Calculated properties

| compound | space group | system | method | remark | mean electron effective mass [electron masses] |
|---|---|---|---|---|---|
| K2CAs2 | C2/m | - | PBEsol | doubtful | 1.19 |
| C9Fe3O9Te2 | P-1 | 0.5 GPa | HSE06 | - | 4.59 |
| N2O | Pnma | - | rev-vdW-DF2 | - | 1.88 |
| cubic perovskite PbZrO3 | - | - | r2SCAN | - | 0.29 |
| C20H20S2 | P-1 | 1 GPa | rVV10 | - | 2.22 |
| YAB (YAl3B4O12) | - | 4 GPa | r2SCAN | doubtful | 2.46 |
| LuBiC3N6 | R3 | biaxially strained by -1% in the (0001) plane | PBEsol | - | 1.15 |
| YbOCl | R-3m | -1% [11-20] uniaxial strain | HSE06+D3 | - | 1.19 |
| RbNaAg2Se2 | C2/m | - | HISS+SOC | - | 0.48 |
| In4B3P7 | Imm2 | - | PBEsol | doubtful | 0.30 |
| TlIF6 | R-3m | - | mBEEF | - | 1.30 |
| ordered In0.4Ga0.6P0.8Sb0.2 | Cm | uniaxial ε_[010] = +2.4%, ε_⊥ = 0 | GAM | - | 0.08 |
| Ba2SnTe3 | C2/c | at 4.5 GPa | LDA | doubtful | 0.45 |
| CsNiIrCl6 | P312 | - | PBEsol+SOC | doubtful | 5.63 |
| CdGaAlSe3Te | P1 | - | PBEsol | - | 0.15 |
| C34H20F4O2 | P-1 | - | r2SCAN+D3(BJ) | doubtful: the result may have an error that comes from the set-up or the analysis | 3.07 |